Within HSE06, a neutral vacant tin site (Va_Sn) in Au2Cu2Sn [P4/mbm, #127] (30 atoms per supercell, pure elements as reference) (remark: doubtful: it includes the strain energy of another functional's geometry) is found to have a defect formation enthalpy ΔHf of 1.01 eV.
Within LDA, a neutral Fe vacancy in a sheet of FePd2O6 (36-atom cell, from the pure elements) (remark: doubtful: it includes the strain energy of another functional's geometry) is found to have a defect formation enthalpy ΔHf of 6.64 eV.
A neutral vacant iron site (Va_Fe) in filled skutterudite NdFe4P12 (34 atoms per supercell, pure elements as reference) was studied in SevenNet-l3i5 (machine-learned potential), where its defect formation enthalpy ΔHf equals 3.46 eV.
Within r2SCAN+SOC, a neutral hydrogen interstitial (H_i) in Pd2InF8 [C2/m, #12] (33 atoms per supercell, pure elements as reference) (remark: doubtful: it includes the strain energy of another functional's geometry) is found to have a defect formation enthalpy ΔHf of -0.67 eV.
A neutral Nb vacancy (8-fold site) in Nb3Ru4Cu [I4/mmm] (32-atom cell, from the pure elements) was studied in r2SCAN+D3(BJ), where its defect formation enthalpy ΔHf equals 3.52 eV.
A neutral antimony interstitial (Sb_i) in CdSnAsSb [I2_12_12_1, #24] (32 atoms per supercell, pure elements as reference) was studied in PBEsol, where its defect formation enthalpy ΔHf equals 2.10 eV.
A neutral O interstitial in Pd5Si [Cmcm] (36-atom cell, Pd-rich) was studied in MACE-MPA-0 (machine-learned potential), where its defect formation enthalpy ΔHf equals 0.49 eV.
A neutral vacant phosphorus site (Va_P) (site 3 of 4) in Al4P3As [Amm2, #38] (32 atoms per supercell, pure elements as reference) was studied in r2SCAN, where its defect formation enthalpy ΔHf equals 4.73 eV.
A neutral Ge interstitial in YMn2Ge2 [I4/mmm] (25-atom cell, from the pure elements) was studied in HSE06 (remark: doubtful: it includes the strain energy of another functional's geometry), where its defect formation enthalpy ΔHf equals 4.19 eV.
A neutral niobium-on-molybdenum antisite (Nb_Mo) in Hf2NbMo3 [R-3m, #166] (24 atoms per supercell, pure elements as reference) was studied in r2SCAN, where its defect formation enthalpy ΔHf equals 0.31 eV.
A neutral selenium-on-lead antisite (Se_Pb) in PbCd3SSe3 [Pmm2, #25] (32 atoms per supercell, pure elements as reference) was studied in LDA (remark: doubtful: it includes the strain energy of another functional's geometry), where its defect formation enthalpy ΔHf equals 1.41 eV.
Within LDA, a neutral In vacancy (site 3 of 3) in In3Ga4AsSb6 [P1] (28-atom cell, from the pure elements) (remark: doubtful: it includes the strain energy of another functional's geometry) is found to have a defect formation enthalpy ΔHf of 2.37 eV.
Within MACE-MPA-0 (machine-learned potential), a neutral Se vacancy (site 2 of 2) in Zn4SSe3 [I-42m] (32-atom cell, from the pure elements) is found to have a defect formation enthalpy ΔHf of 3.38 eV.
Within PBEsol, a neutral P vacancy in Ga3N2P [I-4m2] (30-atom cell, from the pure elements) is found to have a defect formation enthalpy ΔHf of 0.33 eV.
A neutral silver interstitial (Ag_i) in Ag7Cu2 [C2/m, #12] (supercell of 36 atoms, under copper-rich conditions) was studied in BEEF-vdW (remark: doubtful: it includes the strain energy of another functional's geometry), where its defect formation enthalpy ΔHf equals 2.77 eV.
Within PBEsol, a neutral Se vacancy in CoPSe [P213] (48-atom cell, from the pure elements) is found to have a defect formation enthalpy ΔHf of 3.74 eV.
Within PBEsol, a neutral silver-on-lanthanum antisite (Ag_La) (site 2 of 2) in La5AgS8 [I-4, #82] (28 atoms per supercell, pure elements as reference) is found to have a defect formation enthalpy ΔHf of 6.27 eV.
A neutral vacant aluminum site (Va_Al) in Hf2AlSi2 [Immm, #71] (30 atoms per supercell, pure elements as reference) was studied in TM (remark: doubtful: it includes the strain energy of another functional's geometry), where its defect formation enthalpy ΔHf equals 0.89 eV.
Within MACE-MPA-0 (machine-learned potential), a neutral gallium-on-iron antisite (Ga_Fe) in Fe2NiGa [P4/mmm, #123] (32 atoms per supercell, pure elements as reference) is found to have a defect formation enthalpy ΔHf of 0.01 eV.
Within PET-MAD-S 1.6 (machine-learned potential), a neutral cadmium-on-zinc antisite (Cd_Zn) in Cd3ZnSTe3 [R3m, #160] (32 atoms per supercell, pure elements as reference) is found to have a defect formation enthalpy ΔHf of 0.04 eV.
Within r2SCAN, a neutral niobium-on-cobalt antisite (Nb_Co) in NbCo4Ag [F-43m, #216] (24 atoms per supercell, pure elements as reference) is found to have a defect formation enthalpy ΔHf of 0.90 eV.
A neutral In-on-Al antisite (site 2 of 3) in Sr2Zn3InAl4 [P-4m2] (30-atom cell, from the pure elements) was studied in r2SCAN, where its defect formation enthalpy ΔHf equals -0.12 eV.
Within PBEsol, a neutral vacant niobium site (Va_Nb) (4-fold site) in Nb5S2 [I4/mmm, #139] (supercell of 35 atoms, under niobium-rich conditions) is found to have a defect formation enthalpy ΔHf of 1.53 eV.
A neutral vacant rubidium site (Va_Rb) in Rb2VF4 [I4/mmm, #139] (28 atoms per supercell, pure elements as reference) was studied in r2SCAN+rVV10, where its defect formation enthalpy ΔHf equals 2.00 eV.
Within PBEsol, a neutral S vacancy (2-fold site) in In2Ga3P3S3 [Pm] (33-atom cell, from the pure elements) is found to have a defect formation enthalpy ΔHf of 1.10 eV.
A neutral vacant carbon site (Va_C) (next to 4 Mo and 2 W) in WMo3C4 [Pmn2_1, #31] (32 atoms per supercell, pure elements as reference) was studied in PET-OMat-S (machine-learned potential), where its defect formation enthalpy ΔHf equals 2.41 eV.
Within PET-OMat-S (machine-learned potential), a neutral vacant strontium site (Va_Sr) in Sr2Ir5Ge4 [Fmmm, #69] (33 atoms per supercell, pure elements as reference) is found to have a defect formation enthalpy ΔHf of 3.19 eV.
Within MACE-MPA-0 (machine-learned potential), a neutral vacant oxygen site (Va_O) in plutonium(IV) oxide (PuO2) [Fm-3m, #225] (supercell of 24 atoms, under plutonium-rich conditions) is found to have a defect formation enthalpy ΔHf of -1.31 eV.
A neutral Y-on-Ca antisite (8-fold site) in Ca3YPt4 [I4/mmm] (32-atom cell, from the pure elements) was studied in PET-OMat-S (machine-learned potential), where its defect formation enthalpy ΔHf equals -1.04 eV.
A neutral vacant yttrium site (Va_Y) (16-fold site) in Y3RhSi3 [P-1, #2] (28 atoms per supercell, pure elements as reference) was studied in PET-OMat-S (machine-learned potential), where its defect formation enthalpy ΔHf equals 3.45 eV.
A neutral vacant silver site (Va_Ag) (next to 8 Ag and 4 Cu) in Ag4Cu [I4/mmm, #139] (supercell of 25 atoms, under copper-rich conditions) was studied in PBEsol, where its defect formation enthalpy ΔHf equals 1.23 eV.
A neutral Zr vacancy in tetragonal ZrOS [P4/nmm] (24-atom cell, from the pure elements) was studied in r2SCAN+D3(BJ)-ATM, where its defect formation enthalpy ΔHf equals 11.71 eV.